Calculated properties

Within N12, Re substituting for Ga in Heusler Co2MnGa (Fm-3m) (12.5% Re) is found to have a DOS within ~0.4 eV of E$_F$ of 0.568 states/eV per atom, a total spin magnetic moment of the cell of 36 μB and a largest atomic spin magnetic moment of 2.892 μB.

Within r²SCAN+SOC, Ag$_{\mathrm{Au}}$ in La$_2$AuGa$_7$ (P-4m2) (1/4 substitution) is found to have a DOS within ~0.4 eV of E$_F$ of 0.273 states/eV per atom.

Ru$_3$As$_2$ (P-3m1) was studied in GGA-PBEsol, where its DOS within ~0.4 eV of E$_F$ equals 0.718 states/eV per atom.

Hf$_3$S$_2$SeTe$_3$ (Cm) was studied in LDA, where its DOS within ~0.4 eV of E$_F$ equals 0.208 states/eV per atom.

Fe$_3$PdPtNi$_2$ (P-1) was studied in LDA, where its DOS within ~0.4 eV of E$_F$ equals 1.082 states/eV per atom, its spin polarization near the Fermi level equals -39.12 % and its largest atomic spin magnetic moment equals 2.758 μB.

Within r²SCAN, Hf substituting for Ti (7-fold site) in Ti5Se4 (I4/m) (1 in 15) is found to have a DOS within ~0.4 eV of E$_F$ of 0.733 states/eV per atom.

Ga$_{\mathrm{Sn}}$ (next to 3 Ge and 1 Sn) in Sn$_5$SiGe$_6$ (P1) (1/10 substitution) was studied in GGA-PBEsol, where its DOS within ~0.4 eV of E$_F$ equals 0.163 states/eV per atom.

Within GGA-PBEsol, VW$_2$Si$_6$ (C222) is found to have a DOS within ~0.4 eV of E$_F$ of 0.278 states/eV per atom.

Within optB88-vdW, neutral C$_{\mathrm{i}}$ in SrScPt$_2$In (I-4m2) (25 atoms per supercell) is found to have a DOS within ~0.4 eV of E$_F$ of 0.571 states/eV per atom.

Within r²SCAN, As$_{\mathrm{Si}}$ (5-fold site) in Ca$_2$Pt$_7$GaSi$_3$ (I-4m2) (1/6 substitution) is found to have a DOS within ~0.4 eV of E$_F$ of 0.307 states/eV per atom.

In$_{\mathrm{Zn}}$ in MgZnSn (Cmc2$_1$) (1/8 substitution) was studied in GGA-PBEsol (remark: doubtful: it relaxed to a cell whose proportions differ from the given one's by over 8%), where its DOS within ~0.4 eV of E$_F$ equals 0.302 states/eV per atom.

Within r²SCAN, a neutral Ta interstitial in K3Ta2PbO9 (P-3m1) (30-atom cell) is found to have a DOS within ~0.4 eV of E$_F$ of 0.080 states/eV per atom.

YbRu$_2$P$_2$ (I4/mmm) was studied in MS-B86bl, where its DOS within ~0.4 eV of E$_F$ equals 0.318 states/eV per atom.

Hf$_{13}$Re$_2$Te$_{10}$ (C2/m) (middle dopant–dopant configuration) was studied in r²SCAN+rVV10, where its DOS within ~0.4 eV of E$_F$ equals 0.430 states/eV per atom.

Within r²SCAN, Cu$_{\mathrm{Ru}}$ in CaRu$_2$BGe$_2$ (P4/mmm) (1/8 substitution) is found to have a DOS within ~0.4 eV of E$_F$ of 0.340 states/eV per atom.

A neutral Nb vacancy in Nb2In (I4/mmm) (27-atom cell) was studied in r²SCAN, where its DOS within ~0.4 eV of E$_F$ equals 0.826 states/eV per atom.

Within MS1, Mg substituting for In (site 1 of 3) in Pt3In2 (P63/mmc) (1 in 16) is found to have a DOS within ~0.4 eV of E$_F$ of 0.270 states/eV per atom.

Neutral Ag$_{\mathrm{i}}$ in Au$_4$Ag (I4/mmm) (25 atoms per supercell) was studied in GGA-PBEsol, where its DOS within ~0.4 eV of E$_F$ equals 0.258 states/eV per atom.

Neutral V$_{\mathrm{Ru}}$ (next to 1 Ag, 9 Al and 4 Ru) in Ru$_2$NiAgAl$_6$ (Amm2) (30 atoms per supercell) was studied in WC, where its DOS within ~0.4 eV of E$_F$ equals 0.268 states/eV per atom.

Within HSE12s, Ta$_3$Nb$_2$Te$_4$ (Cm) is found to have a DOS within ~0.4 eV of E$_F$ of 0.449 states/eV per atom.

Within GGA-PBEsol, Cu$_{\mathrm{Ag}}$ in AgMnTiS$_4$ (Imma) (1/4 substitution) is found to have a DOS within ~0.4 eV of E$_F$ of 0.515 states/eV per atom, a total spin magnetic moment of the cell of 0.005 μB and a largest atomic spin magnetic moment of 2.969 μB.

Cr$_{\mathrm{Ir}}$ in calcium iridate (P6$_3$22) (1/6 substitution) was studied in r²SCAN, where its DOS within ~0.4 eV of E$_F$ equals 0.320 states/eV per atom, its spin polarization near the Fermi level equals -52.36 %, its total spin magnetic moment of the cell equals 0.999 μB and its largest atomic spin magnetic moment equals 1.869 μB.

Within GGA-PBEsol, Pb substituting for Ga in LaGa (C2/c) (1 in 14) is found to have a DOS within ~0.4 eV of E$_F$ of 1.053 states/eV per atom.

Within r²SCAN, neutral V$_{\mathrm{C}}$ (3-fold site) in Hf$_6$C$_5$ (R-3m) (33 atoms per supercell) is found to have a DOS within ~0.4 eV of E$_F$ of 0.429 states/eV per atom.